{"compound": "ordered BaSn2.75Ge0.25", "space_group": "Imm2", "method": "r²SCAN+SOC", "remark": "doubtful: it includes the strain energy of another functional's geometry", "ΔE_mix vs. I4/mmm BaGe3 and I4/mmm BaSn3 [meV/atom]": 5.017}